Simulation summary

an O vacancy near the interface of amorphous Al2O3 on β-Ga2O3(-201) (3.4 Å into the amorphous Al2O3 from interface 1, at a site bonded to 3 Al, Fermi level at the VBM of β-Ga2O3, against O2 molecules) was studied in HISS (remark: one site in one model; a lower structure may be missing; not checked against measurements), where its ΔH_f (q = +2) equals -3.48 eV.
Within rev-vdW-DF2, SiHF2 adsorbed on Si/Ti-terminated Ti5Si3(0001) (remark: this method missed its lab check; the program warned about an electronic state) is found to have a reaction energy to form it from the gases HF, SiH₄ and H₂ of -4.34 eV.